Calculated properties

When cobalt (Co) (space group I4/mmm) is calculated with DFT (LDA) (remark: doubtful: the cell is unstable against strain in DFT), the c11 is 204.2 GPa, the c12 is 342.6 GPa, the c13 is 222.9 GPa, the c33 is 342.6 GPa and the c44 is 157.9 GPa.
When aluminum niobate (AlNbO4) (space group P-4m2) is calculated with LAK (remark: doubtful: the cell is unstable against strain in DFT), the c11 is 369.1 GPa, the c12 is 273.5 GPa, the c13 is 72.03 GPa, the c33 is 258.6 GPa and the c44 is -169.6 GPa.
We ran PET-OMat-S (machine-learned potential) on CuNiMo (space group P3m1) and found that its c11 is 225.2 GPa, its c12 is 201.7 GPa, its c13 is 110.7 GPa, its c33 is 308.2 GPa and its c44 is 65.94 GPa.
When La2GaScO6 (space group R-3) is calculated with MACE-MPA-0 (machine-learned potential), the c11 is 219.9 GPa, the c12 is 197.2 GPa, the c13 is 94.23 GPa, the c33 is 256.6 GPa and the c44 is -10.49 GPa.
We ran DFT (LDA) on CuNb (space group P-6m2) (remark: doubtful: the cell is unstable against strain in DFT) and found that its c11 is 173.8 GPa, its c12 is 245.6 GPa, its c13 is 108.0 GPa, its c33 is 298.6 GPa and its c44 is 60.44 GPa.
We ran DFT-PBEsol on lead titanate (PbTiO3) (space group R3m) (remark: doubtful: the cell is unstable against strain in DFT) and found that its c11 is 259.7 GPa, its c12 is 97.86 GPa, its c13 is 61.34 GPa, its c33 is 201.2 GPa and its c44 is -45.04 GPa.
We ran rVV10 on Sn3CdO4 (space group P4mm) (remark: doubtful: the cell is unstable against strain in DFT) and found that its c11 is 67.80 GPa, its c12 is 67.86 GPa, its c13 is 15.83 GPa, its c33 is 27.72 GPa and its c44 is -35.23 GPa.
When CsCuVN2 (space group P-4m2) is calculated with PET-OMat-S (machine-learned potential), the c11 is 157.0 GPa, the c12 is 65.91 GPa, the c13 is 25.50 GPa, the c33 is 107.8 GPa and the c44 is -19.35 GPa.
When SnAu3Pd (space group P3m1) is calculated with PET-OMat-S (machine-learned potential), the c11 is 112.0 GPa, the c12 is 114.2 GPa, the c13 is 82.06 GPa, the c33 is 150.7 GPa and the c44 is -3.07 GPa.
Experiment gives Fe (Fm-3m) a C11 of 154 GPa (γ (fcc), single crystal, 1428 K, adiabatic, approximate), a C12 of 122 GPa (fcc, 1428 K) and a C44 of 77 GPa (γ (fcc), single crystal, 1428 K, adiabatic, approximate). When fcc iron (space group Fm-3m) is calculated with CHGNet 0.3.0 (machine-learned potential) (remark: not the ground state), the c11 is 31.51 GPa, the c12 is 53.11 GPa and the c44 is 67.37 GPa.
When ZnLiC12 (space group P6/mmm) (lattice fixed to that of LiMgC12) is calculated with PET-MAD-S 1.6 (machine-learned potential), the c11 is 686.2 GPa, the c12 is 48.99 GPa, the c13 is 200.5 GPa, the c33 is -172.6 GPa and the c44 is 21.49 GPa.
We ran MACE-MPA-0+D3(BJ) (machine-learned potential) on BiScO2S (space group I4mm) and found that its c11 is 208.0 GPa, its c12 is 69.57 GPa, its c13 is 40.79 GPa, its c33 is 152.1 GPa and its c44 is -16.82 GPa.
When GeV7C7Sn (space group P3m1) is calculated with MACE-MPA-0 (machine-learned potential), the c11 is 216.3 GPa, the c12 is 175.8 GPa, the c13 is 82.89 GPa, the c33 is 207.4 GPa and the c44 is 0.91 GPa.
When CdCaO2 (space group P4/mmm) is calculated with CHGNet 0.3.0 (machine-learned potential), the c11 is 252.5 GPa, the c12 is 167.3 GPa, the c13 is 14.35 GPa, the c33 is 132.2 GPa and the c44 is -4.40 GPa.
We ran MACE-MPA-0 (machine-learned potential) on MnCuRbN2 (space group P-4m2) and found that its c11 is 114.2 GPa, its c12 is 20.48 GPa, its c13 is 16.28 GPa, its c33 is 88.23 GPa and its c44 is -21.65 GPa.
We ran PET-OMat-S (machine-learned potential) on ScAgS2 (space group R3m) and found that its c11 is 98.19 GPa, its c12 is 40.18 GPa, its c13 is 49.61 GPa, its c33 is 141.7 GPa and its c44 is -19.54 GPa.
We ran DFT (LDA) on Al6La (space group Pm-3m) (remark: doubtful: the cell is unstable against strain in DFT) and found that its c11 is 96.39 GPa, its c12 is 13.06 GPa and its c44 is -23.68 GPa.
When La2Sb (space group I4/mmm) is calculated with PET-OMAD-S (machine-learned potential), the c11 is 56.89 GPa, the c12 is 42.04 GPa, the c13 is 43.99 GPa, the c33 is 88.65 GPa and the c44 is -12.97 GPa.
We ran PET-OMat-S (machine-learned potential) on Fe3AlGe (space group Pm-3m) and found that its c11 is 241.2 GPa, its c12 is -23.53 GPa and its c44 is -25.03 GPa.
We ran EAM (force field) on TiNi2Cu (space group Fm-3m) and found that its c11 is 113.2 GPa, its c12 is 118.9 GPa and its c44 is 85.62 GPa.
When ZnCuO2 (space group P-4m2) is calculated with MACE-MPA-0 (machine-learned potential), the c11 is 153.9 GPa, the c12 is 67.29 GPa, the c13 is 115.1 GPa, the c33 is 153.4 GPa and the c44 is 40.50 GPa.
When hcp palladium is calculated with GFN1-xTB (tight binding), the c11 is 160.6 GPa, the c12 is 163.4 GPa, the c13 is 125.9 GPa, the c33 is 195.7 GPa and the c44 is 20.09 GPa.
Experiment gives Nb (Im-3m) a C11 of 246.5 GPa (bcc), a C12 of 134.5 GPa (bcc, single crystal, 300 K, adiabatic) and a C44 of 28.73 GPa (bcc, single crystal, 300 K). We ran MACE-MPA-0 (machine-learned potential) on Nb (space group Im-3m) and found that its c11 is 233.3 GPa, its c12 is 120.1 GPa and its c44 is -16.71 GPa.
When GaAl2K (space group F-43m) is calculated with PET-MAD-S 1.6 (machine-learned potential), the c11 is 53.54 GPa, the c12 is 27.44 GPa and the c44 is -27.74 GPa.
When Fe4As (space group Pm-3m) is calculated with DFT-r2SCAN (remark: doubtful: the cell is unstable against strain in DFT), the c11 is 177.1 GPa, the c12 is 79.32 GPa and the c44 is -88.56 GPa.
We ran MACE-MPA-0 (machine-learned potential) on Zr3C2 (space group P6_3/mmc) (remark: doubtful: the cell is unstable against strain in DFT) and found that its c11 is 326.1 GPa, its c12 is 89.90 GPa, its c13 is 60.14 GPa, its c33 is 248.7 GPa and its c44 is -59.34 GPa.
We ran revPBE+D3(BJ) on Hg3Au (space group Pm-3m) (remark: doubtful: the cell is unstable against strain in DFT) and found that its c11 is 77.36 GPa, its c12 is 64.28 GPa and its c44 is -16.79 GPa.
We ran DFT-PBEsol on HfSi3C4 (space group R3m) (remark: doubtful: the cell is unstable against strain in DFT) and found that its c11 is 338.8 GPa, its c12 is 145.4 GPa, its c13 is 81.33 GPa, its c33 is 462.1 GPa and its c44 is -252.5 GPa.
When Cu5Co4Ni (space group P4/mmm) is calculated with EAM (force field) (remark: doubtful: it relaxed to a cell whose proportions differ from the given one's by over 8%), the c11 is 110.5 GPa, the c12 is 149.6 GPa, the c13 is 108.9 GPa, the c33 is 156.7 GPa and the c44 is 82.58 GPa.
We ran PET-OMAD-S (machine-learned potential) on WMgSr2Se6 (space group I4/m) and found that its c11 is 77.69 GPa, its c12 is 41.93 GPa, its c13 is 44.98 GPa, its c33 is 87.79 GPa and its c44 is 0.02 GPa.
We ran SevenNet-0 (machine-learned potential) on CdPtF6 (space group R-3m) and found that its c11 is 26.20 GPa, its c12 is 9.59 GPa, its c13 is 22.34 GPa, its c33 is 130.8 GPa and its c44 is 21.37 GPa.
When Ni2PtCoFe4 (space group P4/mmm) is calculated with MACE-MPA-0 (machine-learned potential), the c11 is 322.4 GPa, the c12 is 65.83 GPa, the c13 is 179.3 GPa, the c33 is 198.4 GPa and the c44 is 114.3 GPa.